{"formula": "Y(C10H12N2O8)(H2O)2⁻ (aq)", "case": "dodecahedral, singlet, ligand bound by 2 amine N and 4 carboxyl O; ligand, in any protonation state: ethylenediaminetetraacetate", "xc": "ωB97M-V/SMD//B3LYP-D4 with no outer waters", "Wiberg bond order, Y–carboxyl O (minimum)": 0.39, "largest Wiberg bond index between Y and a carboxyl O of the ligand": 0.41, "Y–N(amino) WBI": 0.24, "Wiberg bond index (WBI) of the Y–water bond": 0.28}